DFT results

We ran HSE06 + spin-orbit coupling on the interface of InAs₁₋ₓPₓ (x = 0.9375) with In₀.₆₂₅Al₀.₃₇₅P₀.₆₈₇₅Sb₀.₃₁₂₅ on a (110) InAs substrate and found that its barrier height for electrons going from InAs₀.₀₆₂₅P₀.₉₃₇₅ to In₀.₆₂₅Al₀.₃₇₅P₀.₆₈₇₅Sb₀.₃₁₂₅ is 0.485 eV, its barrier height for holes going from InAs₀.₀₆₂₅P₀.₉₃₇₅ to In₀.₆₂₅Al₀.₃₇₅P₀.₆₈₇₅Sb₀.₃₁₂₅ is -0.405 eV, its calculated band gap of InAs₀.₀₆₂₅P₀.₉₃₇₅ is 0.803 eV and its calculated band gap of In₀.₆₂₅Al₀.₃₇₅P₀.₆₈₇₅Sb₀.₃₁₂₅ is 0.883 eV.
When SrTiO3/Ba0.5Ca0.5TiO3 on Ba0.5Ca0.5TiO3(001) is calculated with a dielectric-dependent hybrid + spin-orbit coupling (remark: this method failed a lab check: barrier for electrons), the barrier height for electrons going from SrTiO₃ to Ba₀.₅Ca₀.₅TiO₃ is -0.102 eV.
When GaSb/AlSb on GaSb(110) is calculated with HSE06 + spin-orbit coupling, the barrier height for electrons going from GaSb to AlSb is 0.417 eV, the barrier height for holes going from GaSb to AlSb is 0.422 eV, the calculated band gap of GaSb is 0.593 eV and the calculated band gap of AlSb is 1.43 eV. As measured, the interface of GaSb with AlSb has a conduction band offset of 0.487 eV (AlSb's edge is the higher, 300 K) and a valence band offset of 0.4 eV (in size, superlattice, photoemission).
We ran HSE06 + spin-orbit coupling on the interface of CdS₁₋ₓTeₓ (x = 0.25) with GaSb on a (110) GaSb substrate (remark: this method failed a lab check: barrier for electrons) and found that its barrier height for electrons going from CdS₀.₇₅Te₀.₂₅ to GaSb is 0.596 eV.
We ran HSE06 + spin-orbit coupling on AlAs0.9375Sb0.0625/AlAs0.625Sb0.375 on AlAs0.8125Sb0.1875(001) and found that its barrier height for electrons going from AlAs₀.₉₃₇₅Sb₀.₀₆₂₅ to AlAs₀.₆₂₅Sb₀.₃₇₅ is 0.105 eV, its barrier height for holes going from AlAs₀.₉₃₇₅Sb₀.₀₆₂₅ to AlAs₀.₆₂₅Sb₀.₃₇₅ is -0.430 eV, its calculated band gap of AlAs₀.₉₃₇₅Sb₀.₀₆₂₅ is 1.77 eV and its calculated band gap of AlAs₀.₆₂₅Sb₀.₃₇₅ is 1.44 eV.
We ran HSE06 + spin-orbit coupling on the interface of InₓGa₁₋ₓAs (x = 0.8125) with In₀.₆₈₇₅Al₀.₃₁₂₅As₀.₁₂₅P₀.₈₇₅ on a (001) In₀.₆₂₅Al₀.₃₇₅As substrate and found that its barrier height for electrons going from In₀.₈₁₂₅Ga₀.₁₈₇₅As to In₀.₆₈₇₅Al₀.₃₁₂₅As₀.₁₂₅P₀.₈₇₅ is 0.783 eV, its barrier height for holes going from In₀.₈₁₂₅Ga₀.₁₈₇₅As to In₀.₆₈₇₅Al₀.₃₁₂₅As₀.₁₂₅P₀.₈₇₅ is 0.446 eV, its calculated band gap of In₀.₈₁₂₅Ga₀.₁₈₇₅As is 0.412 eV and its calculated band gap of In₀.₆₈₇₅Al₀.₃₁₂₅As₀.₁₂₅P₀.₈₇₅ is 1.64 eV.
When the interface of InAs₁₋ₓSbₓ (x = 0.25) with InAs on a (001) InAs₀.₇₅Sb₀.₂₅ substrate is calculated with HSE06 + spin-orbit coupling, the barrier height for electrons going from InAs₀.₇₅Sb₀.₂₅ to InAs is -0.0670 eV, the barrier height for holes going from InAs₀.₇₅Sb₀.₂₅ to InAs is 0.137 eV, the calculated band gap of InAs₀.₇₅Sb₀.₂₅ is 0.0541 eV and the calculated band gap of InAs is 0.124 eV.
We ran HSE06 + spin-orbit coupling on the interface of AlSb with InₓGa₁₋ₓAs (x = 0.875) on a (110) InP₀.₇₅Sb₀.₂₅ substrate and found that its barrier height for electrons going from AlSb to In₀.₈₇₅Ga₀.₁₂₅As is -1.22 eV, its barrier height for holes going from AlSb to In₀.₈₇₅Ga₀.₁₂₅As is 0.309 eV, its calculated band gap of AlSb is 1.23 eV and its calculated band gap of In₀.₈₇₅Ga₀.₁₂₅As is 0.314 eV.
We ran HSE06 + spin-orbit coupling on the interface of ZnₓCd₁₋ₓSe (x = 0.1875) with Cd₀.₅Mg₀.₅S₀.₃₁₂₅Se₀.₃₁₂₅Te₀.₃₇₅ on a (001) GaSb substrate and found that its barrier height for electrons going from Zn₀.₁₈₇₅Cd₀.₈₁₂₅Se to Cd₀.₅Mg₀.₅S₀.₃₁₂₅Se₀.₃₁₂₅Te₀.₃₇₅ is 0.549 eV, its barrier height for holes going from Zn₀.₁₈₇₅Cd₀.₈₁₂₅Se to Cd₀.₅Mg₀.₅S₀.₃₁₂₅Se₀.₃₁₂₅Te₀.₃₇₅ is -0.121 eV, its calculated band gap of Zn₀.₁₈₇₅Cd₀.₈₁₂₅Se is 1.44 eV and its calculated band gap of Cd₀.₅Mg₀.₅S₀.₃₁₂₅Se₀.₃₁₂₅Te₀.₃₇₅ is 1.87 eV.
We ran HSE06 + spin-orbit coupling on the interface of InₓAl₁₋ₓSb (x = 0.3125) with InₓGa₁₋ₓSb (x = 0.3125) on a (110) In₀.₃₁₂₅Ga₀.₆₈₇₅Sb substrate and found that its barrier height for electrons going from In₀.₃₁₂₅Al₀.₆₈₇₅Sb to In₀.₃₁₂₅Ga₀.₆₈₇₅Sb is -0.742 eV, its barrier height for holes going from In₀.₃₁₂₅Al₀.₆₈₇₅Sb to In₀.₃₁₂₅Ga₀.₆₈₇₅Sb is -0.273 eV, its calculated band gap of In₀.₃₁₂₅Al₀.₆₈₇₅Sb is 1.30 eV and its calculated band gap of In₀.₃₁₂₅Ga₀.₆₈₇₅Sb is 0.285 eV.
When the interface of Si₁₋ₓGeₓ (x = 0.28125) with Si on a (001) Si₀.₇₅Ge₀.₂₅ substrate is calculated with HSE06 + spin-orbit coupling, the barrier height for electrons going from Si₀.₇₁₈₇₅Ge₀.₂₈₁₂₅ to Si is -0.229 eV, the barrier height for holes going from Si₀.₇₁₈₇₅Ge₀.₂₈₁₂₅ to Si is 0.174 eV, the calculated band gap of Si₀.₇₁₈₇₅Ge₀.₂₈₁₂₅ is 1.02 eV and the calculated band gap of Si is 0.961 eV.
When the interface of AlₓGa₁₋ₓN (x = 0.25) with InₓAl₁₋ₓN (x = 0.0625) on a (0001) GaN substrate is calculated with HSE06 + spin-orbit coupling, the barrier height for electrons going from Al₀.₂₅Ga₀.₇₅N to In₀.₀₆₂₅Al₀.₉₃₇₅N is 0.695 eV, the calculated band gap of Al₀.₂₅Ga₀.₇₅N is 3.68 eV and the calculated band gap of In₀.₀₆₂₅Al₀.₉₃₇₅N is 4.72 eV.
When the interface of Si with Ge on a (001) Si₀.₅₃₁₂₅Ge₀.₄₆₈₇₅ substrate is calculated with HSE06 + spin-orbit coupling, the barrier height for electrons going from Si to Ge is 0.665 eV, the barrier height for holes going from Si to Ge is -0.803 eV, the calculated band gap of Si is 0.814 eV and the calculated band gap of Ge is 0.676 eV. Measurements on the interface of Si with Ge find a conduction band offset of 0.26 eV (in size, capacitance-voltage) and a valence band offset of 0.4 eV (Ge's edge is the higher, (111) face, thin Si overlayer on (111) Ge, probably not pseudomorphic, photoemission spectroscopy).
When BaSn0.5Ge0.5O3/SrHf0.5Ti0.5O3 on BaSn0.5Ge0.5O3(001) is calculated with a dielectric-dependent hybrid + spin-orbit coupling (remark: this method failed a lab check: barrier for electrons), the barrier height for electrons going from BaSn₀.₅Ge₀.₅O₃ to SrHf₀.₅Ti₀.₅O₃ is 2.64 eV.
We ran HSE06 + spin-orbit coupling on the interface of In₀.₅Al₀.₅As₀.₈₁₂₅P₀.₁₈₇₅ with InP on a (001) InP substrate and found that its barrier height for electrons going from In₀.₅Al₀.₅As₀.₈₁₂₅P₀.₁₈₇₅ to InP is -0.293 eV, its barrier height for holes going from In₀.₅Al₀.₅As₀.₈₁₂₅P₀.₁₈₇₅ to InP is 0.136 eV, its calculated band gap of In₀.₅Al₀.₅As₀.₈₁₂₅P₀.₁₈₇₅ is 1.54 eV and its calculated band gap of InP is 1.38 eV.
We ran HSE06 + spin-orbit coupling on the interface of InₓGa₁₋ₓP (x = 0.125) with GaAs₁₋ₓPₓ (x = 0.8125) on a (001) GaP substrate and found that its barrier height for electrons going from In₀.₁₂₅Ga₀.₈₇₅P to GaAs₀.₁₈₇₅P₀.₈₁₂₅ is 0.0235 eV, its barrier height for holes going from In₀.₁₂₅Ga₀.₈₇₅P to GaAs₀.₁₈₇₅P₀.₈₁₂₅ is -0.0874 eV, its calculated band gap of In₀.₁₂₅Ga₀.₈₇₅P is 2.11 eV and its calculated band gap of GaAs₀.₁₈₇₅P₀.₈₁₂₅ is 2.04 eV.
We ran HSE06 + spin-orbit coupling on the interface of InₓAl₁₋ₓAs (x = 0.875) with InₓAl₁₋ₓAs (x = 0.125) on a (110) InP substrate and found that its barrier height for electrons going from In₀.₈₇₅Al₀.₁₂₅As to In₀.₁₂₅Al₀.₈₇₅As is 0.756 eV, its barrier height for holes going from In₀.₈₇₅Al₀.₁₂₅As to In₀.₁₂₅Al₀.₈₇₅As is 0.429 eV, its calculated band gap of In₀.₈₇₅Al₀.₁₂₅As is 0.625 eV and its calculated band gap of In₀.₁₂₅Al₀.₈₇₅As is 1.81 eV.
When Al0.9375Ga0.0625As0.1875Sb0.8125/GaAs0.0625Sb0.9375 on GaSb(001) is calculated with HSE06 + spin-orbit coupling, the barrier height for electrons going from Al₀.₉₃₇₅Ga₀.₀₆₂₅As₀.₁₈₇₅Sb₀.₈₁₂₅ to GaAs₀.₀₆₂₅Sb₀.₉₃₇₅ is -0.426 eV, the barrier height for holes going from Al₀.₉₃₇₅Ga₀.₀₆₂₅As₀.₁₈₇₅Sb₀.₈₁₂₅ to GaAs₀.₀₆₂₅Sb₀.₉₃₇₅ is -0.498 eV, the calculated band gap of Al₀.₉₃₇₅Ga₀.₀₆₂₅As₀.₁₈₇₅Sb₀.₈₁₂₅ is 1.42 eV and the calculated band gap of GaAs₀.₀₆₂₅Sb₀.₉₃₇₅ is 0.500 eV.
When the interface of InₓGa₁₋ₓAs (x = 0.5) with In₀.₅Al₀.₄₃₇₅Ga₀.₀₆₂₅As on a (001) GaAs₀.₃₇₅Sb₀.₆₂₅ substrate is calculated with HSE06 + spin-orbit coupling, the barrier height for electrons going from In₀.₅Ga₀.₅As to In₀.₅Al₀.₄₃₇₅Ga₀.₀₆₂₅As is 0.416 eV, the barrier height for holes going from In₀.₅Ga₀.₅As to In₀.₅Al₀.₄₃₇₅Ga₀.₀₆₂₅As is 0.242 eV, the calculated band gap of In₀.₅Ga₀.₅As is 0.551 eV and the calculated band gap of In₀.₅Al₀.₄₃₇₅Ga₀.₀₆₂₅As is 1.21 eV.
When the interface of InₓGa₁₋ₓAs (x = 0.6875) with In₀.₃₇₅Al₀.₃₇₅Ga₀.₂₅As on a (001) In₀.₅Al₀.₅As substrate is calculated with HSE06 + spin-orbit coupling, the barrier height for electrons going from In₀.₆₈₇₅Ga₀.₃₁₂₅As to In₀.₃₇₅Al₀.₃₇₅Ga₀.₂₅As is 0.498 eV, the barrier height for holes going from In₀.₆₈₇₅Ga₀.₃₁₂₅As to In₀.₃₇₅Al₀.₃₇₅Ga₀.₂₅As is 0.215 eV, the calculated band gap of In₀.₆₈₇₅Ga₀.₃₁₂₅As is 0.479 eV and the calculated band gap of In₀.₃₇₅Al₀.₃₇₅Ga₀.₂₅As is 1.19 eV.
When Al0.375Ga0.625Sb/InAs on InAs(001) is calculated with HSE06 + spin-orbit coupling, the barrier height for electrons going from Al₀.₃₇₅Ga₀.₆₂₅Sb to InAs is -1.22 eV, the barrier height for holes going from Al₀.₃₇₅Ga₀.₆₂₅Sb to InAs is 0.459 eV, the calculated band gap of Al₀.₃₇₅Ga₀.₆₂₅Sb is 1.06 eV and the calculated band gap of InAs is 0.300 eV.
When the interface of InₓGa₁₋ₓAs (x = 0.25) with In₀.₅Al₀.₅As₀.₃₇₅P₀.₆₂₅ on a (001) In₀.₁₈₇₅Al₀.₈₁₂₅As substrate is calculated with HSE06 + spin-orbit coupling, the barrier height for electrons going from In₀.₂₅Ga₀.₇₅As to In₀.₅Al₀.₅As₀.₃₇₅P₀.₆₂₅ is 0.590 eV, the barrier height for holes going from In₀.₂₅Ga₀.₇₅As to In₀.₅Al₀.₅As₀.₃₇₅P₀.₆₂₅ is 0.536 eV, the calculated band gap of In₀.₂₅Ga₀.₇₅As is 0.894 eV and the calculated band gap of In₀.₅Al₀.₅As₀.₃₇₅P₀.₆₂₅ is 2.02 eV.
When Ge/In0.0625Al0.9375As0.1875P0.8125 on GaAs(110) is calculated with HSE06 + spin-orbit coupling (remark: this method failed a lab check: barrier for electrons), the barrier height for electrons going from Ge to In₀.₀₆₂₅Al₀.₉₃₇₅As₀.₁₈₇₅P₀.₈₁₂₅ is -0.138 eV.
We ran HSE06 + spin-orbit coupling on Si0.09375Ge0.875Sn0.03125/Ge on Ge(001) and found that its barrier height for electrons going from Si₀.₀₉₃₇₅Ge₀.₈₇₅Sn₀.₀₃₁₂₅ to Ge is 0.00918 eV, its barrier height for holes going from Si₀.₀₉₃₇₅Ge₀.₈₇₅Sn₀.₀₃₁₂₅ to Ge is -0.0253 eV, its calculated band gap of Si₀.₀₉₃₇₅Ge₀.₈₇₅Sn₀.₀₃₁₂₅ is 0.732 eV and its calculated band gap of Ge is 0.716 eV.